Crystal  Space group  System  Functional  Remark  Result
trigonal LuInPbCl6  P312  -  SCAN  -  computed lowest direct band-gap energy E_dir 4.146 eV
Ba7AlBi2O2  I4/mmm  -  MACE-MPA-0 (machine-learned potential)  -  lowest zone-centre optic mode frequency (negative when imaginary) 27.33 cm⁻¹
monoclinic PtI2Br  C2/c  ε_biax = +2% in the (001) plane, all other strains zero  r²SCAN0  -  computed lowest direct band-gap energy E_dir 1.883 eV
Yb2O2Se  P-3m1  at 3 GPa  HSE06  -  bulk elastic modulus 143 GPa
tetragonal Ti2MnFeCu2Al2  P-4m2  -  PBEsol  -  formation energy from the elements -0.3 eV per atom
C2HgN2  I-42d  -  r²SCAN+D3(BJ)  -  hole eff. mass (directional harmonic avg.) 2.306 m_0
tetragonal SnGe3Si6  I-4m2  -  PET-OMAD-S (machine-learned potential)  without LO-TO splitting  highest Γ-point phonon frequency 461 cm⁻¹
rhombohedral Pb4S2SeTe  R-3m  R-3m atomic arrangement with 20% mixed pairs  PBEsol  doubtful: the gap is so narrow that the bands may be inverted  hole eff. mass (directional harmonic avg.) 0.116 m_0